Calculated properties

r2SCAN+rVV10 predicts that RbLu₃O₅ [No. 160] has a density of 8.79 g/cm³ and a cohesive energy of 6.62 eV/atom.

HSE06 gives Ba2PdWO6 [Fm-3m] a computed least direct gap of 3.34 eV.

HSE06 gives BaZr(BO₃)₂ [No. 167] a computed least direct gap of 6.04 eV.

a study of an altermagnet's splitting in HSE06 (with r2SCAN's k-mesh correction) gives CuF₂ [No. 61] a mean altermagnetic splitting in HSE06 of 0.056 eV.

r2SCAN predicts that Rb₃VO₄ [No. 9] has a volume of 20 Å³/atom.

r2SCAN+U predicts that Na₂CoCl₄ [No. 227] has a computed least direct gap of 3.70 eV.

HSE06 predicts that Cs₂HgF₂ [No. 129] has a computed least direct gap of 2.41 eV.

r2SCAN gives NaNi2O4 [P2/m] (remark: the magnetic order is undecided) a largest atomic moment of 0.83 μB, a magnetisation of 0.15 T and a lead of parallel spins over the best other order of 0.0 meV per magnetic atom.

r2SCAN gives inverse spinel Co₂VO₄ [No. 74] a formation energy of -1.8 eV/atom.

r2SCAN+rVV10 gives Na2CdSnSe4 [I-4] a magnetic moment of 0.0 μB/atom.

r2SCAN gives PbZnF₆ [No. 148] a magnetic moment of 0.0 μB/atom.

HSE06 predicts that CsNa₂Au₃S₃ [No. 51] has a computed band gap of 2.8 eV.

r2SCAN gives Mn₂CoH₇ [No. 5] a computed band gap of 1.4 eV.

r2SCAN predicts that NaCl-type RbBr has a magnetic moment of 0.0 μB/atom.

r2SCAN predicts that Na₂MnGeS₄ [No. 82] has a volume of 24 Å³/atom.

r2SCAN+rVV10 gives YAgTe₂ [No. 164] a bulk modulus of 55 GPa, a shear modulus of 21 GPa and a Young's modulus of 57 GPa.